Within GFN1-xTB (tight binding), Mo2SSe3 (space group P3m1) (remark: doubtful: it relaxed to a cell whose proportions differ from the given one's by over 8%) is found to have an elastic stiffness constant C33 of 74.80 GPa, an elastic stiffness constant C44 of 5.49 GPa and an isotropic Poisson ratio (VRH) of 0.302.
Ag4Zn2SnSiO8 (space group #1) (-1.6% biaxial strain parallel to (100)) was studied in DFT-r2SCAN, where its total energy per atom referenced to zero strain equals 2.825 meV/atom and its average in-plane stress (σxx + σyy)/2 (tensile > 0) equals -1.829 GPa.
Within DFT-PBEsol, LaNa3Se3 (space group #148) is found to have a CBM effective mass of 0.32 m₀.
Within DD-r2SCANH, InGaAl5As7 (space group #160) is found to have a calculated bandgap energy of 1.7 eV.
Zn8SeTe7 (space group Pmm2) was studied in DFT-r2SCAN, where its orientationally averaged effective hole mass (harmonic average) equals 0.231 m₀ and its median optical transition energy equals 4.948 eV.
Within revM11, boron monoselenide (BSe) (space group #164) is found to have an E_onset (α = 10 μm⁻¹) of 8.783 eV, a reflectance at 589 nm of 12.82 %, a 589 nm refractive index of 2.115, a k at 589 nm of 0.000, a 193 nm refractive index of 2.395 and a k at 193 nm of 0.000.
PbZnSTe (space group R3m) (at 0.5 GPa) was studied in DFT-HSE06, where its calculated bandgap energy equals 0.3 eV.
MnPtAu2 (space group #123) was studied in HSE03 (remark: not the ground state), where its near-Fermi-level density of states (DOS, window half-width ≈ 0.2 eV) equals 0.152 states/eV per atom, its spin polarization near EF equals 0.77 % and its maximum local spin moment equals 4.544 μB.
Within DSH, Cl (space group Cmce) (remark: doubtful: the step to a band edge, which was taken from another method's bands, may not hold here) is found to have a calculated bandgap energy of 6.6 eV.
Within r2SCAN+D3(BJ), C6H6S6 (space group #14) (P = 3 GPa) is found to have a CBM effective mass of 1.38 m₀.
Fe3As2O8 (space group #2) (-2% biaxial strain parallel to (001)) was studied in HISS, where its calculated bandgap energy equals 3.8 eV.
Within WC, Mg2Hg3Zn2Te7 (space group #160) (-2.25% (10-10) biaxial strain, out-of-plane dimension fixed) is found to have a calculated minimum direct band gap of 0.373 eV.
Within DFT-PBEsol, Ta4Nb3W (space group #123) is found to have a mean atomic volume of 17 Å³ per atom.
Within MACE-MPA-0 (machine-learned potential), ScPd2Sb (space group Fm-3m) (remark: without LO-TO splitting) is found to have a highest-frequency Γ mode without LO–TO splitting of 170 cm^-1.
C16Cl8N2 (space group #2) was studied in PET-OMat-S+D3(BJ) (machine-learned potential), where its mean atomic volume equals 16 Å³ per atom.
CaFe2C2 (space group #139) (P = 2 GPa) was studied in r2SCAN-L, where its near-Fermi-level density of states (DOS, window half-width ≈ 0.2 eV) equals 0.555 states/eV per atom.
Nb4MoIr3 (space group I4/mmm) was studied in DFT-r2SCAN, where its near-Fermi-level density of states (DOS, window half-width ≈ 0.2 eV) equals 0.983 states/eV per atom.
Within MS1, CeRuAsO (space group #129) is found to have a near-Fermi-level density of states (DOS, window half-width ≈ 0.2 eV) of 0.754 states/eV per atom, a spin polarization near EF of 74.15 % and a maximum local spin moment of 0.659 μB.
NaPuCO5 (space group #194) was studied in DFT-r2SCAN, where its net spin moment equals 0.4 μB/atom.
Within HISS+SOC, C26H8Br2F14N2O4 (space group #2) is found to have a calculated minimum direct band gap of 2.729 eV and an orientationally averaged effective hole mass (harmonic average) of 4.305 m₀.
Within SevenNet-0 (machine-learned potential), ordered Mg0.875Zn0.125 (space group #187) (+0.5% uniaxial deformation along [1-100]) is found to have a total energy per atom referenced to zero strain of 0.039 meV/atom and a σ (uniaxial, tension positive) of 0.117 GPa.
Ba4Ni (space group Fdd2) was studied in DFT-PBEsol, where its formation energy per atom equals 0.0 eV atom⁻¹.
Within MACE-MPA-0 (machine-learned potential), pyrochlore Lu2Zr2O7 is found to have a mean atomic volume of 13 Å³ per atom.
Within rMS-RPBEl, Lu2VNiO6 (space group #148) is found to have a maximum local spin moment of 1.593 μB.